Within r2SCAN, TiMg2GeO6 (#146) (remark: doubtful: it includes the strain energy of another functional's geometry) is found to have an energy relative to the composition-weighted average of MgGeO3 and MgTiO3 in their R32 forms of 4.257 meV per atom.